Computed values

crystal & case & functional & remark & result \\
\hline
reaction Ir(MeCp)(cod)* → Ir(cyclo[C(CH2)CHCHCHCH])(cod)* + H* on Ir(211) precovered with 7.7 O per nm² & 1.82 nm² cell, cod: 1,5-cyclooctadiene & harmonic transition-state theory on RPBE//rev-vdW-DF2 & may be too fast, as any rise to the separated fragments isn't counted & log10 of the unblocked reaction probability per gas-surface encounter at 300 °C (no blocking by the layer) -30.2 \\
reaction Co(EtCp)2* → Co(cyclo[C(CHCH3)CHCHCHCH])(EtCp)* + H* on Si-terminated CoSi2(111) precovered with 4.7 I per nm² & supercell area of 1.49 nm² & harmonic transition-state theory on r²SCAN+rVV10//rev-vdW-DF2 & the same calculation in rev-vdW-DF2 missed its lab check on clean surfaces' barriers; may be too fast, as any rise to the separated fragments isn't counted & log10 of the unblocked reaction probability per gas-surface encounter at 300 °C (no blocking by the layer) -3.8 \\
reaction MoCp(CO)2(NO)* → Mo(cyclo[CCHCHCHCH])(CO)2(NO)* + H* on Mo(110) precovered with 11.4 O per nm² & supercell area of 1.75 nm² & harmonic transition-state theory on rev-vdW-DF2 & this method missed its lab check on clean surfaces' barriers; the layer has a lower arrangement that the search missed; the layer rearranges into a higher form than its reference, and a lower one may exist; may be too fast, as any rise to the separated fragments isn't counted & log10 of the unblocked reaction probability per gas-surface encounter at 300 °C (no blocking by the layer) 0.0 \\
CH3CH(CH3)OH* → CH3CH(CH3)O* + H* on Ru(0001) precovered with 5.9 CH3/nm² & supercell area of 1.02 nm² & harmonic transition-state theory on RPBE//rev-vdW-DF2 & any barrier to entering the layer is left out; may be too fast, as any rise to the separated fragments isn't counted & log10 of the unblocked reaction probability per gas-surface encounter at 300 °C (no blocking by the layer) -12.4 \\
elementary step BH3(ad) → BH2(ad) + H(ad) on acac-modified Rh(111) (ligand density 1.9 nm⁻²) & 1.57 nm² cell, acac: acetylacetonate & harmonic transition-state theory on optB88-vdW//rev-vdW-DF2 & the same calculation in rev-vdW-DF2 missed its lab check on clean surfaces' barriers; any barrier to entering the layer is left out & log10 of the unblocked reaction probability per gas-surface encounter at 300 °C (no blocking by the layer) 0.0 \\
the reaction Hf(CH3O)(MeCp)2(CH3)* → Hf(cyclo[C(CH2)CHCHCHCH])(CH3O)(MeCp)(CH3)* + H* on Hf/N-terminated HfN(100) & - & harmonic transition-state theory on RPBE//rev-vdW-DF2 & - & log10 of the reactive sticking coefficient at 300 °C -21.6 \\
reaction Ru(Me-amd)2(CO)2* → Ru(Me-amd)(CO)2* + Me-amd* on Al-terminated RuAl(100) precovered with 2.5 CH3 per nm² & 1.61 nm² cell, Me-amd: N,N'-dimethylacetamidinate & harmonic transition-state theory on optB88-vdW//rev-vdW-DF2 & the same calculation in rev-vdW-DF2 missed its lab check on clean surfaces' barriers; the barrier may be far too high, as the path may not begin at the reactant's lowest pose; any barrier to entering the layer is left out; DFT didn't follow the whole path; may be too fast, as any rise to the separated fragments isn't counted & log10 of the unblocked reaction probability per gas-surface encounter at 300 °C (no blocking by the layer) 0.0 \\
reaction Ni(dmap)2* → Ni(CH3N(CH3)CH2C(CH3)O)(dmap)* + H* on Al/Ni-terminated NiAl(110) precovered with 4.9 C2H5 per nm² & 1.64 nm² cell, dmap: 1-dimethylamino-2-propoxide & harmonic transition-state theory on RPBE//rev-vdW-DF2 & the barrier may be too high, as the path starts above the reactants' lowest state; may be too fast, as any rise to the separated fragments isn't counted & log10 of the unblocked reaction probability per gas-surface encounter at 300 °C (no blocking by the layer) -28.6 \\
reaction Ni(CH2CHCH2)(Cp)* → Ni(CH2CCH2)(Cp)* + H* on Ni-terminated δ-Ni2Si(100) (axes b < a < c) precovered with 4.8 I per nm² & supercell area of 1.05 nm² & harmonic transition-state theory on rev-vdW-DF2 & this method missed its lab check on clean surfaces' barriers; the barrier may be too high, as the path starts above the reactants' lowest state; the layer rearranges into a higher form than its reference, and a lower one may exist; a lower path may have been missed; any barrier to entering the layer is left out; may be too fast, as any rise to the separated fragments isn't counted & log10 of the unblocked reaction probability per gas-surface encounter at 300 °C (no blocking by the layer) -6.3 \\
WO2* dissociation to WO* + O* over O-precovered (12.1 nm⁻²), Si-terminated tetragonal WSi2(112) & supercell area of 1.24 nm² & harmonic transition-state theory on RPBE//rev-vdW-DF2 & the surface itself rearranges; the layer rearranges into a higher form than its reference, and a lower one may exist; may include a further rebuilding of the surface; any barrier to entering the layer is left out; no saddle, and the path may rise further & log10 of the unblocked reaction probability per gas-surface encounter at 300 °C (no blocking by the layer) 0.0 \\
reaction Sc(Me-amd)Cp2* → Sc(CH3NC(CH3)NCH2)Cp2* + H* on Al/Sc-terminated Al3Sc(111) precovered with 6.9 H per nm² & 2.03 nm² cell, Me-amd: N,N'-dimethylacetamidinate & harmonic transition-state theory on RPBE//rev-vdW-DF2 & the search may have missed a lower arrangement of the layer; may be too fast, as any rise to the separated fragments isn't counted & log10 of the unblocked reaction probability per gas-surface encounter at 300 °C (no blocking by the layer) -21.7 \\
reaction Co(iPr-dad)2* → Co(iPr-dad)* + iPr-dad* on Co/Si-terminated CoSi(100) precovered with 3.8 I per nm² & 1.56 nm² cell, iPr-dad: 1,4-diisopropyl-1,4-diazabutadiene & harmonic transition-state theory on r²SCAN+rVV10//rev-vdW-DF2 & the same calculation in rev-vdW-DF2 missed its lab check on clean surfaces' barriers; the barrier may be too high, as the path starts above the reactants' lowest state; the search may have missed a lower arrangement of the layer; a lower path may have been missed; any barrier to entering the layer is left out; DFT didn't follow the whole path; the slab's lower magnetic state isn't used; may be too fast, as any rise to the separated fragments isn't counted & log10 of the unblocked reaction probability per gas-surface encounter at 300 °C (no blocking by the layer) -2.5 \\
the reaction SiHCl3* → SiCl3* + H* on Ni/Si-terminated NiSi(111) precovered with 1.9 dmap per nm² & 1.54 nm² cell, dmap: 1-dimethylamino-2-propoxide & harmonic transition-state theory on RPBE//rev-vdW-DF2 & the layer has a lower arrangement that the search missed; the barrier may be too low, as DFT didn't follow the whole path; may be too fast, as any rise to the separated fragments isn't counted & log10 of the unblocked reaction probability per gas-surface encounter at 300 °C (no blocking by the layer) -14.6 \\
the reaction Ti(N(CH3)2)2Cl2* → Ti(N(CH3)2)Cl2* + N(CH3)2* on Al-terminated γ-TiAl(110) precovered with 3.7 CH3CH(CH2)CH3 per nm² & 1.37 nm² cell & harmonic transition-state theory on RPBE//rev-vdW-DF2 & the surface itself rearranges; the layer rearranges into a higher form than its reference, and a lower one may exist; may include a further rebuilding of the surface; may be too fast, as any rise to the separated fragments isn't counted & log10 of the unblocked reaction probability per gas-surface encounter at 300 °C (no blocking by the layer) -54.2 \\
the reaction SiCl2F2* → SiCl2F* + F* on Ru/Si-terminated CsCl-type RuSi(110) precovered with 12.3 F per nm² & 0.97 nm² cell & harmonic transition-state theory on r²SCAN+rVV10//rev-vdW-DF2 & the same calculation in rev-vdW-DF2 missed its lab check on clean surfaces' barriers; the layer has a lower arrangement that the search missed; the surface itself rearranges; counts from the reactant's rearranged layer; may include a further rebuilding of the surface; only an estimate, as no saddle converged & log10 of the unblocked reaction probability per gas-surface encounter at 300 °C (no blocking by the layer) -20.1 \\
the reaction Co(CO)3(NO)* → Co(CO)3* + NO* on Al/Co-terminated CoAl(110) precovered with 17.6 Co per nm² & 0.91 nm² cell & harmonic transition-state theory on rev-vdW-DF2 & this method missed its lab check on clean surfaces' barriers; no saddle was found on the path; may be too fast, as any rise to the separated fragments isn't counted & log10 of the reactive sticking coefficient at 300 °C 0.0 \\
the reaction SiHCl3* → SiCl3* + H* on Si-terminated TaSi2(10-12) precovered with 7.9 Br per nm² & 1.53 nm² cell & harmonic transition-state theory on r²SCAN+rVV10//rev-vdW-DF2 & the same calculation in rev-vdW-DF2 missed its lab check on clean surfaces' barriers; the layer has a lower arrangement that the search missed; the barrier may be too high, as the path starts above the reactants' lowest state; the surface itself rearranges; the layer rearranges into a higher form than its reference, and a lower one may exist; may include a further rebuilding of the surface; may be too fast, as any rise to the separated fragments isn't counted & log10 of the unblocked reaction probability per gas-surface encounter at 300 °C (no blocking by the layer) -22.4 \\
the reaction Cu(hfac)(vtms)* → Cu(vtms)* + hfac* on Al-terminated θ-CuAl2(001) precovered with 13.7 H per nm² & 1.83 nm² cell, hfac: hexafluoroacetylacetonate, vtms: vinyltrimethylsilane, SiC5H12 & harmonic transition-state theory on RPBE//rev-vdW-DF2 & the surface itself rearranges; the layer rearranges into a higher form than its reference, and a lower one may exist; may include a further rebuilding of the surface; may be too fast, as any rise to the separated fragments isn't counted & log10 of the unblocked reaction probability per gas-surface encounter at 300 °C (no blocking by the layer) -6.4 \\
reaction Pt(CH3)3(Cp)* → Pt(CH3)2(Cp)* + CH3* on Si-terminated PtSi(011) (axes b < a < c) precovered with 5.7 I per nm² & supercell area of 1.58 nm² & harmonic transition-state theory on RPBE//rev-vdW-DF2 & the surface itself rearranges; may be too fast, as any rise to the separated fragments isn't counted & log10 of the unblocked reaction probability per gas-surface encounter at 300 °C (no blocking by the layer) -27.5 \\